Calculated properties

r2SCAN predicts that Nb on the Be site in wurtzite BeO has a Nb–O nearest-neighbour bond length for charge -1 of 2.03 Å, an off-centre displacement of the Nb atom at charge -1 of 0.45 Å, a Nb–O nearest-neighbour bond length for charge -2 of 2.02 Å, an off-centre displacement of the Nb atom at charge -2 of 0.60 Å, a Nb–O nearest-neighbour bond length for charge -3 of 2.03 Å and an off-centre displacement of the Nb atom at charge -3 of 0.62 Å.
HSE06 predicts that Nb on the Y site in Y₃Al₅O₁₂ garnet has a Nb–O nearest-neighbour bond length for charge +2 of 2.08 Å, an off-centre displacement of the Nb atom at charge +2 of 0.01 Å, a Nb–O nearest-neighbour bond length for charge +1 of 2.15 Å, an off-centre displacement of the Nb atom at charge +1 of 0.00 Å, a Nb–O nearest-neighbour bond length for charge 0 of 2.26 Å and an off-centre displacement of the Nb atom at charge 0 of 0.00 Å.